First-principles data

According to r2SCAN, the (001) surface of zirconium aluminum oxide Zr3Al2O (P4132, cubic) (7.3 Å thick film) has a nearest-neighbor distance averaged over all atoms of 2.337 Å, a vertical distance between the film's topmost and bottommost nuclei of 6.451 Å and a shortest interatomic contact of 2.062 Å.
According to r2SCAN, the (010) surface of B3PAsSb (Cm) (8.5 Å film) has a nearest-neighbor distance averaged over all atoms of 2.002 Å, a vertical distance between the film's topmost and bottommost nuclei of 7.501 Å and a shortest interatomic contact of 1.901 Å.
According to r2SCAN, the (11-20) surface of hafnium zirconium vanadium nitride Hf2ZrVN4 (R3m, rhombohedral) (7.9 Å thick film) has a nearest-neighbor distance averaged over all atoms of 2.071 Å, a vertical distance between the film's topmost and bottommost nuclei of 6.442 Å and a shortest interatomic contact of 1.858 Å.
According to PBEsol, a (001)-oriented film of gold bismuth telluride AuBiTe (around 10 Å in thickness, indices relative to the ordered structure's axes, outermost Bi exchanged for Sb) has a nearest-neighbor distance averaged over all atoms of 2.778 Å, a z_max − z_min of the atomic positions of 8.594 Å and a nearest-neighbor distance between a substituted site and the rest of the film of 2.709 Å.